Calculations on Np2AsTe (space group R-3m) with DFT-PBE yield a net magnetic moment of 0.00 μB/atom. Calculations on CsV₂HSe₂ (space group No. 123) with r2SCAN+rVV10 yield a net magnetic moment of 0.00 μB/atom. With DFT-HSE06, we obtain for K₃Lu(O₂)₃ (space group No. 189) a net magnetic moment of 0.00 μB/atom. With DFT-r2SCAN, we obtain for Ti₂PbN (space group No. 194) a net magnetic moment of 0.00 μB/atom. Calculations on CoNiGa₂Ge (space group No. 156) with DFT-r2SCAN yield a net magnetic moment of 0.00 μB/atom. With DFT-PBE, we obtain for SrZn₂P₂ (space group No. 164) a net magnetic moment of 0.00 μB/atom. Calculations on cubic ZnIn₂S₄ with DFT-r2SCAN yield a net magnetic moment of 0.00 μB/atom. With DFT-r2SCAN, we obtain for Cu₂ZnTcO₆ (space group No. 2) a net magnetic moment of 0.10 μB/atom. Calculations on LiLuO₂ (space group No. 141) with DFT-r2SCAN yield a net magnetic moment of 0.00 μB/atom. With DFT-PBE, we obtain for Cr₂TaO₆ (space group No. 136) a net magnetic moment of 0.56 μB/atom. Calculations on Be₂ReO₃(CN)₃ (space group No. 146) with DFT-r2SCAN yield a net magnetic moment of 0.00 μB/atom. Calculations on SrRu₄O₈ (space group No. 87) with DFT-r2SCAN yield a net magnetic moment of 0.10 μB/atom. Calculations on YP₅ (space group No. 11) with DFT-r2SCAN yield a net magnetic moment of 0.00 μB/atom. With r2SCAN+D4, we obtain for Si₂Te₃I₂ (space group No. 2) a net magnetic moment of 0.00 μB/atom. Calculations on FeO₂ (space group No. 122) with r2SCAN+U yield a net magnetic moment of 0.00 μB/atom. With DFT-HSE06, we obtain for TlAlSe₂ (space group No. 140) a net magnetic moment of 0.00 μB/atom. With r2SCAN+U, we obtain for NaCrF₄ (space group No. 14) a net magnetic moment of 0.00 μB/atom. Calculations on Li₂NiGa₃ (space group No. 164) with DFT-r2SCAN yield a net magnetic moment of 0.00 μB/atom. With r2SCAN+D4, we obtain for NbOI3 (space group C2) a net magnetic moment of 0.00 μB/atom. With r2SCAN+U, we obtain for CrRh₂VO₆ (space group No. 7) a net magnetic moment of 0.50 μB/atom. Calculations on Bi₄Co₃MnO₁₂ (space group No. 99) with DFT-r2SCAN yield a net magnetic moment of 0.00 μB/atom. Calculations on K₂GdInSe₄ (space group No. 121) with r2SCAN+rVV10 yield a net magnetic moment of 0.88 μB/atom. Calculations on CuZr₃S₆ (space group No. 8) with DFT-r2SCAN yield a net magnetic moment of 0.00 μB/atom. Calculations on K₂PtAs₂ (space group No. 63) with HSEsol yield a net magnetic moment of 0.00 μB/atom. With DFT-r2SCAN, we obtain for CaZrSe₃ (space group No. 62) a net magnetic moment of 0.00 μB/atom. With DFT-r2SCAN, we obtain for ErReSi (space group No. 63) (remark: 4f moments left out) a net magnetic moment of 0.00 μB/atom. With DFT-r2SCAN, we obtain for BaIn₂Cl₆ (space group No. 188) a net magnetic moment of 0.00 μB/atom. With DFT-HSE06, we obtain for Y₂Mg₆S₉ (space group No. 12) a net magnetic moment of 0.00 μB/atom. With r2SCAN+rVV10, we obtain for In₃SbSeS₂ (space group No. 25) a net magnetic moment of 0.00 μB/atom. Calculations on ErCl3 (space group P63/m) with DFT-r2SCAN (remark: 4f moments left out) yield a net magnetic moment of 0.00 μB/atom. With r2SCAN+rVV10, we obtain for Hg₃ZnSe₄ (space group No. 121) a net magnetic moment of 0.00 μB/atom. Calculations on Lu2Se3 (space group Pnma) with r2SCAN+rVV10 yield a net magnetic moment of 0.00 μB/atom.